cubic InNiGe (indium nickel germanide) in F4̄3m, (110) face, 6.3 Å thin film
functional: DFT-LDA
DOS within ~0.2 eV of EF: 0.517 states/eV per atom

(100) tetragonal Ag-Cu compound Ag₂Cu₃ surface in P4/mmm, 9.8 Å thin film
functional: r²SCAN+SOC
DOS within ~0.2 eV of EF: 0.311 states/eV per atom